Formula & Symmetry & Case & Functional & Remark & Result \\
\hline
monoclinic CrPS$_{3}$Te & C2/m & 2D sheet, 2 layers & r²SCAN & doubtful & directionally averaged hole effective mass (harmonic mean) 1.359 m0 \\
monoclinic Tl$_{2}$ZrSe$_{3}$ & P2$_{1}$/m & (010) facet, 6.0 Å film & r2SCAN+rVV10 & - & calculated minimum vertical band gap 1.721 eV \\
Cd3Zn2Se2Te3 & Imm2 & - & HISS & - & calculated minimum vertical band gap 1.792 eV \\
rhombohedral ordered ZnSe$_{0.6}$Te$_{0.4}$ & R3m & (11$\bar{2}$0) facet, 6.2 Å film & HSE06 & - & calculated minimum vertical band gap 2.717 eV \\